Simulation summary

Q: What does GFN1-xTB (tight binding) give for Ni₂PtCoSi₄ (#6) (remark: doubtful: it relaxed to a cell whose proportions differ from the given one's by over 8%)?
A: The lowest ω_opt(Γ) (< 0 if imaginary) is 75.05 cm^-1.

Q: What does PW91 give for Al₃TaLaSr₃O₁₂ (#38) (remark: doubtful: it includes the strain energy of another functional's geometry)?
A: The enthalpy of formation is -3.02 eV per atom.

Q: What does HSE06 give for PbSn3S4 (R-3m) (at 4.5 GPa) (remark: doubtful: the step to a band edge, which was taken from another method's bands, may not hold here)?
A: The calculated bandgap is 0.00 eV.

Task: estimate the r2SCAN result for Ba2TiZrO6 (P4/mmm) (+2% uniaxial strain along [100]).
Answer: average electron effective mass 0.68 m₀

Q: What does PBE give for CuAu-I ordered In₀.₅Ga₀.₅As (#115)?
A: The cell parameter a is 4.215 Å, the c-axis length is 5.997 Å, the density is 5.212 g cm⁻³ and the avg. NN distance rNN is 2.555 Å.

Task: estimate the HSE06@PBE result for an isolated sheet of MoW₂S₅Se (uniaxial strain εxx = -1%, x ∥ shortest lattice vector).
Answer: calculated bandgap 2.35 eV

Task: estimate the vdW-DF2 result for cuprostibite (Cu₂Sb) ([110] axis strained uniaxially by -0.5%).
Answer: electronic density of states near the Fermi level (within about 0.2 eV) 0.378 states/eV per atom

Q: What does LDA give for Al₂ScInS₆ (#8)?
A: The hole effective mass (harmonic mean over directions) is 1.445 m₀.

Task: estimate the PBE result for GeSiN₂O (#8) ((001) plane strained biaxially by -1.5%).
Answer: calculated bandgap 3.99 eV

Q: What does MACE-MPA-0 (machine-learned potential) give for Ru₃IrSi₄ (#6)?
A: The polycrystalline shear modulus in the Voigt-Reuss-Hill approximation is 119.2 GPa and the modulus of elasticity (Hill average) is 301.5 GPa.

Q: What does MACE-MPA-0 (machine-learned potential) give for Pt₃NiSi₄ (#6) ((001) plane strained biaxially by +1.2%)?
A: The V/N is 14.7 Å³ per atom.

Task: estimate the LDA result for ordered NbAs₀.₅P₀.₅ (#44) ((001) plane strained biaxially by -1.5%).
Answer: cell parameter a 3.285 Å, b lattice parameter 3.327 Å, c-axis length 11.56 Å, density 7.672 g cm⁻³, avg. NN distance rNN 2.511 Å and shortest bond length from P to its first coordination sphere 2.493 Å